Within r2SCAN+rVV10, a vacuum-separated ZrO2 (-111) slab containing 10 cation layers and constructed from the monoclinic structure (space group P21/c) (uncovered surfaces) (remark: not checked against measurements; the k-mesh can miss a band edge) is found to have a two-surface average ionization energy (IE) of 6.85 eV, a mean electron affinity of the two faces of 3.01 eV and a theoretical E_gap (counting any surface states) of 3.85 eV.
An O atom (bonded to 1 H at 0.98 Å, 1 Zn at 1.99 Å and 1 In at 2.15 Å; bonded to the added H; 1.5 Å into the amorphous In3GaZn2O8 from the interface) at an O vacancy with added 2 H (charge +4; 2.0 Å into the amorphous In3GaZn2O8 from the interface) in a stack of a-Al2O3/a-In3GaZn2O8 stack was studied in HSE06 ΔSCF (remark: atoms' shifts narrowly missed their lab check; one small model of the interface; includes a wider rearrangement of the stack; the passivant doesn't stay bonded at the defect), where its O 1s binding energy shift relative to the average inside the defect-free amorphous In3GaZn2O8 equals 2.20 eV.